Simulation summary

Crystal	Space group	Theory	Formation energy [eV/atom]
BaZn4GeSi2	P4/mmm	PBEsol	-0.2